First-principles data

According to rev-vdW-DF2, free-standing 2H-WSe2 ML with Re at one W site and an H atom adsorbed beside it (remark: the same atoms are lower as another defect; not checked against measurements) has a formation energy when neutral (from hcp Re, H2 gas and bcc W) of 2.48 eV.

At the HISS level, interstitial H near the interfaces of the Hf0.5Zr0.5O2/SiO2 stack on Si(001) (2.8 Å into the amorphous SiO2 from interface 3, the second interface of SiO2 with Hf0.5Zr0.5O2, bonded to 1 O at charge +1, bonded to 1 Hf at charge -1, Fermi level at the VBM of Si, against H2 molecules) (remark: one site in one model; not checked against measurements) shows a defect formation energy E_f for q = +1 of -0.31 eV and a defect formation energy E_f for q = -1 of 1.48 eV.

According to PBEsol + Landauer transport, the a fault with a vector of about [0.43 -0.36 0.5], which began as the Al-rich antiphase boundary on (2 1 0) with displacement vector 1/2[1 -1 1] in CsCl-type IrAl (remark: the same calculation in r2SCAN missed its lab check on pure metals' clean boundaries; it slid to another displacement vector as it relaxed) has an ASR (area-specific resistance) of 4.21 fΩ m², an average probability of electron reflection of 58.1 % and a Landauer G/A of 0.1380 ×10¹⁵ S/m².

At the r²SCAN-D4/SMD//B3LYP-D4 level, the aqueous cleavage of the In-O bond of In(OH)2(H2O)-OZn(OH)(H2O)2 (a cluster model of an oxide of In, Ga, Zn or Sn, such as IGZO or ITO) by OH⁻ (explicit solvation by 3 extra waters, 1 molar etchant, hydrolytic mechanism) (remark: this method missed its lab check; the metal has fewer neighbors than in many solids, so may react far more easily than its film; the metal may hold too few waters; ωB97M-V's barriers on metals are below measured ones; forms with a further bridge, which can be much lower, were left out) shows a free energy of activation ΔG_act (25 °C, max. rise from reactants or any prior minimum) of 40.9 kJ/mol and a lg(k/s⁻¹) per bond from Eyring theory at 25 °C and c(etchant) = 1 mol/L of 5.6.